At the r²SCAN level, monoclinic PClF2 (P2_1/m) shows a volume of 22 Å³/atom.
At the r²SCAN level, rhombohedral MgTaC2 (R-3m) shows a total magnetic moment per atom of 0.0 μB per atom.
At the r2SCAN+D4 level, orthorhombic hafnium nitride iodide (Cmcm) shows a low-frequency dielectric constant of 13.
According to HSE, orthorhombic RbNbWO6 (Imma) has a calculated direct band gap of 4.35 eV.